Calculated properties

- Mg17YLa in #160: DFT (r2SCAN) nearest-neighbour Mg–Mg distance 2.94 Å, shortest Y–Mg bond length 3.49 Å, shortest La–Mg bond length 3.57 Å
- Y8Sb3AsTe4 in #166: r2SCAN+rVV10 Y 4d PDOS per atom integrated over occupied states 2.1, Sb 5s PDOS per atom integrated over occupied states 1.5, centre of gravity of the occupied Sb 5s states with respect to the Fermi energy -10.03 eV, Sb 5p PDOS per atom integrated over occupied states 3.9, centre of gravity of the occupied Sb 5p states with respect to the Fermi energy -3.09 eV, As 4s PDOS per atom integrated over occupied states 1.5
- Cs3Rb3SrI8 in R-3m: r2SCAN+rVV10 calculated energy gap 4.50 eV
- MnLaN3 in #63: r2SCAN shifted to the HSE06 gap RI (long-wavelength limit) 4.53, high-frequency dielectric constant ε_∞ 20.5, refractive index at a wavelength of 589 nm 3.19, long-wavelength birefringence 1.616, Δn at 589 nm 2.240, photon energy hν at the 1 per micron onset of direct absorption 0.75 eV
- MnZrF6·5H2O in #5: r2SCAN+U+rVV10 shifted to the HSE06 gap photon energy hν at the 1 per micron onset of direct absorption 6.62 eV, calculated absorption onset energy minus bandgap 0.89 eV, photon energy hν at the 10 per micron onset of direct absorption 8.80 eV, direct-transition absorption coefficient α(589 nm) 0.00 per μm, limiting efficiency of a 0.5-micrometre-thick solar cell based on the direct absorption spectrum 0.0 %
- ordered FeRh2In0.5Al0.5 in #123: DFT (r2SCAN) compression modulus 202 GPa
- Sc12Co5Sb in Immm: DFT (r2SCAN) total magnetic moment per atom 0.01 μB/atom
- AcAlIO6 in P312: DFT (r2SCAN) Im ε_inter at ħω = 3 eV 0.32, Im ε_inter at ħω = 5 eV 0.30
- Tl3WF7 in R3m: r2SCAN+U calculated energy gap 1.47 eV
- Al2Zn2Sr3 in #57: DFT (r2SCAN) average Bader charge of Sr 1.26 e, average Bader charge of Zn -1.04 e, average Bader charge of Al -0.84 e
- MnCaO3 in #182: r2SCAN+U K/μ 1.97, longitudinal wave speed c_L 7.18 km s⁻¹, shear sound velocity 3.95 km s⁻¹, average sound velocity 4.40 km s⁻¹, θ_D 563 K, minimum lattice contribution to the thermal conductivity 1.5 W m⁻¹ K⁻¹; vs measured: MnCaO3 (Pnma): Debye temperature = 490 K (calorimetric, from low-temperature T^3 term, 3 to 10 K)
- AuIrLa3 in #63: DFT (r2SCAN) DOS at the Fermi level 0.87 per eV per atom
- RhAg6Br12 in #148: r2SCAN+rVV10 Ag 4d projected DOS at the Fermi level (states/eV per Ag atom) 0.41, Rh 4d projected DOS at the Fermi level (states/eV per Rh atom) 0.41, Br 4p projected DOS at the Fermi level (states/eV per Br atom) 0.46
- ScYH2Br4 in #187: r2SCAN+rVV10 calculated energy gap 3.06 eV
- CeCmBr6 in Amm2: r2SCAN+rVV10 electron DOS effective mass 25 m_0, N_C (300 K) 3.1e+21 cm⁻³, ΔE to next CB (same spin) 0.03 eV, m_h* (DOS) 21 m_0, N_v at 300 K 2.4e+21 cm⁻³, splitting between the top valence band and the next same-spin band 1.22 eV
- Zn2AgCa2 in #15: DFT (r2SCAN) average QTAIM atomic volume of Ca 15.7 Å³, average QTAIM atomic volume of Ag 31.9 Å³, average QTAIM atomic volume of Zn 25.9 Å³
- Al2Ag9Sr3 in #71: DFT (r2SCAN) cell volume per atom 22.4 Å3/atom
- Nb4SbS8 in #194: DFT (r2SCAN) (ρλ)_max (worst transport axis) 438 ×10⁻¹⁶ Ω m²
- Ir3YB4 in #176: DFT (r2SCAN) volume-specific absorption cross-section σ_abs/V of a small sphere in H₂O (400–700 nm) 7.6 μm²/μm³, volume-specific absorption cross-section σ_abs/V of a small sphere in H₂O (700–1350 nm) 3.3 μm²/μm³
- GaAu3Cu12 in #123: DFT (r2SCAN) Im ε_inter at ħω = 0.5 eV 87, Im ε_inter at ħω = 0.75 eV 28, Im ε_inter at ħω = 1 eV 17, Im ε_inter at ħω = 1.25 eV 9.7, Im ε_inter at ħω = 1.5 eV 5.7, Im ε_inter at ħω = 2 eV 7.3
- C15H11I2MnN3 in #15: r2SCAN+rVV10 average Bader charge of Mn 1.32 e, average Bader charge of C 0.20 e, average Bader charge of N -1.36 e, average Bader charge of H 0.09 e, average Bader charge of I -0.65 e
- PdRb2Cl4 in #123: r2SCAN+rVV10 shifted to the HSE06 gap photon energy hν at the 1 per micron onset of direct absorption 4.52 eV, calculated absorption onset energy minus bandgap 1.28 eV, photon energy hν at the 10 per micron onset of direct absorption 4.87 eV, direct-transition absorption coefficient α(589 nm) 0.00 per μm, limiting efficiency of a 0.5-micrometre-thick solar cell based on the direct absorption spectrum 0.1 %
- GaScLi2Cl6 in #146: r2SCAN shifted to the HSE06 gap photon energy hν at the 1 per micron onset of direct absorption 4.02 eV, calculated absorption onset energy minus bandgap 0.12 eV, photon energy hν at the 10 per micron onset of direct absorption 4.03 eV, direct-transition absorption coefficient α(589 nm) 0.00 per μm, limiting efficiency of a 0.5-micrometre-thick solar cell based on the direct absorption spectrum 0.0 %
- TlRb3Te4 in #71: r2SCAN+rVV10 VB1–VB2 splitting 0.01 eV